Within B3LYP, MgZnSi2N4 (space group Pc) (remark: doubtful: it includes the strain energy of another functional's geometry) is found to have an energy of mixing from ZnSiN2 and MgSiN2 in the Pna21 structure of -5.535 meV/atom.